| Compound | System | Theory | Remark | Log10 of the forward rate constant in s⁻¹ (200 °C, per site at unit coverages) | Log10 of the forward rate constant in s⁻¹ (300 °C, per site at unit coverages) | Log10 of the forward rate constant in s⁻¹ (400 °C, per site at unit coverages) | Log10 of the backward rate constant in s⁻¹ (300 °C, per site at unit coverages) |
|---|---|---|---|---|---|---|---|
| bromine-assisted abstraction NH3* + Br* → NH2* + HBr* on Mo(110) precovered with 3.6 Br per nm² | lateral cell area: 1.12 nm² | harmonic transition-state theory on rev-vdW-DF2 | this method missed its lab check on clean surfaces' barriers | -5.3 | -2.2 | 0.0 | 10.0 |
| reaction Ru(EtCp)(dmpd)* + H* → Ru(EtCp)* + Hdmpd* on Ru(10-15) | Hdmpd: 2,4-dimethyl-1,3-pentadiene, dmpd: 2,4-dimethylpentadienyl | harmonic transition-state theory on RPBE//rev-vdW-DF2 | the barrier may be far too high, as the path may not begin at the reactant's lowest pose; only an estimate, as no saddle converged | -8.1 | -4.4 | -1.7 | -16.9 |